Calculated properties

- Ag2Ga2S3Te (P3m1): rVV10 energy of formation -0.13 eV/atom